{"formula": "HfS3 (001) (P2_1/m) covered by SnS (100) (Pnma)", "xc": "r2SCAN+rVV10 with HSE06 band edges", "valence band offset ΔEv (positive if lower in HfS3) [eV]": 1.80, "conduction band offset ΔEc (positive if lower in HfS3) [eV]": 1.09}
{"formula": "Pbcm PbO(100) on I-42d CuInSe2(101)", "xc": "r2SCAN+rVV10 with HSE06 band edges", "valence band offset ΔEv (positive if lower in CuInSe2) [eV]": 0.0592, "conduction band offset ΔEc (positive if lower in CuInSe2) [eV]": 2.22}
{"formula": "Pnma Sr2Si(100) on I-42d CuGaS2(103)", "xc": "r2SCAN+rVV10 with HSE06 band edges", "valence band offset ΔEv (positive if lower in CuGaS2) [eV]": 0.459, "conduction band offset ΔEc (positive if lower in CuGaS2) [eV]": -0.932}
{"formula": "I-42m Cu2CdSiTe4(001) on Pm-3m SrTiO3(100)", "xc": "r2SCAN+rVV10 with HSE06 band edges", "valence band offset ΔEv (positive if lower in SrTiO3) [eV]": 1.75, "conduction band offset ΔEc (positive if lower in SrTiO3) [eV]": -0.444}
{"formula": "AgIn5Se8 (001) (P-42m) covered by Ba2ZrS4 (001) (I4/mmm)", "xc": "r2SCAN+rVV10 with HSE06 band edges", "valence band offset ΔEv (positive if lower in AgIn5Se8) [eV]": 0.194, "conduction band offset ΔEc (positive if lower in AgIn5Se8) [eV]": 0.374}
{"formula": "Immm Na2PtO2(001) on F-43m ScPtSb(110)", "xc": "r2SCAN+rVV10 with HSE06 band edges", "valence band offset ΔEv (positive if lower in ScPtSb) [eV]": -2.04, "conduction band offset ΔEc (positive if lower in ScPtSb) [eV]": 0.368}
{"formula": "CuInSe2 (101) (I-42d) covered by MoSe2 (0001) (P6_3/mmc)", "xc": "r2SCAN+rVV10 with HSE06 band edges", "valence band offset ΔEv (positive if lower in CuInSe2) [eV]": 0.278, "conduction band offset ΔEc (positive if lower in CuInSe2) [eV]": 0.937}
{"formula": "P212121 BaGeO3(001) on R-3c Al2O3(0001)", "xc": "r2SCAN+rVV10 with HSE06 band edges", "valence band offset ΔEv (positive if lower in Al2O3) [eV]": -0.0870, "conduction band offset ΔEc (positive if lower in Al2O3) [eV]": -2.78}